Within r2SCAN, silver replacing indium (Ag(In)) in intermetallic LaNi₂In (Pmma, orthorhombic) (1 out of 8) is found to have a lattice parameter along the a axis of 5.234 Å, a b-axis length of 4.108 Å, a lattice constant c of 7.141 Å, a doped-site bond distance d_avg, averaged over the 4 nearest neighbours of 2.742 Å and a relative change in mean atomic volume of -0.866 %.

Indium replacing germanium (In(Ge)) (site 3 of 3) in calcium niobium platinum germanide Ca₂NbPt₃Ge₄ (C222, orthorhombic) (1 out of 12) was studied in r2SCAN, where its lattice parameter along the a axis equals 5.928 Å, its b-axis length equals 5.939 Å, its lattice constant c equals 11.05 Å, its doped-site bond distance d_avg, averaged over the 5 nearest neighbours equals 2.757 Å and its relative change in mean atomic volume equals 1.614 %.

Within r2SCAN, Sb substituting for Hg in MgCd2HgSe4 (I-42m) (1 in 5) is found to have a lattice parameter along the a axis of 6.161 Å and a lattice constant c of 12.11 Å.

Within r2SCAN, Ti2WMoC4 (R3m) is found to have a lattice parameter along the a axis of 3.056 Å, a lattice constant c of 30.33 Å, a ρ of 8.600 g/cc, an average nearest-neighbour interatomic distance of 2.162 Å and a closest atom–atom distance of 2.155 Å.

Osmium replacing iron (Os(Fe)) (site 3 of 5) in iron oxide Fe₁₀O₁₁ (P1̄, triclinic) (1 out of 20) was studied in r2SCAN (remark: not the ground state), where its lattice parameter along the a axis equals 5.100 Å, its b-axis length equals 6.652 Å, its lattice constant c equals 6.854 Å, its doped-site bond distance d_avg, averaged over the 6 nearest neighbours equals 2.097 Å and its relative change in mean atomic volume equals 0.655 %.

intermetallic SrCaAgBi (F4̄3m, cubic) was studied in r2SCAN, where its lattice parameter along the a axis equals 7.837 Å.

Within r2SCAN, vanadium replacing scandium (13-fold site) in Sc₅P₄O (I4, tetragonal) (1 out of 15) is found to have a lattice parameter along the a axis of 8.106 Å, a lattice constant c of 5.281 Å, a mean shortest interatomic distance from the doping site of 2.092 Å and a relative change in mean atomic volume of -1.192 %.

Carbon replacing nitrogen (C(N)) in rubidium vanadium nitride RbVN₂ (Fd3̄m, cubic) (1 out of 16) was studied in r2SCAN (remark: doubtful: the cell's symmetry or starting geometry may have kept it from a lower structure), where its lattice parameter along the a axis equals 8.268 Å, its doped-site bond distance d_avg, averaged over the 2 nearest neighbours equals 1.852 Å and its relative change in mean atomic volume equals 0.978 %.